At the r2SCAN+rVV10 level, GeAs2S5 in P21/c shows a volume of 24.5 Å³/atom.
According to r2SCAN, Ba₃Mo₂As₄ in Cm has a formation energy of -0.91 eV/atom.
At the PBE0 level, Li₂BaCl₄ in I422 shows a volume of 25.2 Å³/atom.
According to r2SCAN+DMFT at 600 K with a fixed double counting, paramagnetic, Ni₂Pd₉InSe₂ in P4/mmm (double counting: fixed, bands: r2scan, kelvin: 600) has a paramagnet's gap by DMFT of 0.0 eV, a paramagnet's largest lasting local moment along one axis by DMFT of 0.78 μB and a largest instantaneous local moment along one axis by DMFT of 1.04 μB.
At the r2SCAN level, Ba₂Ru₂ZnSb₄ in Pm shows a density of 6.96 g/cm³, an energy above competing phases of 70 meV/atom, a cohesive energy of 3.77 eV/atom and a states at Fermi level of 0.21 per eV per atom.
At the r2SCAN+rVV10 level, TiGe₂N₄ in Pnma shows a net magnetic moment of 0.00 μB/atom.
According to r2SCAN, Li₂CoSn₅ in C2 has a volume of 23.6 Å³/atom.
At the r2SCAN level, SrSiB₂O₆ in P2₁2₁2₁ shows a net magnetic moment of 0.00 μB/atom.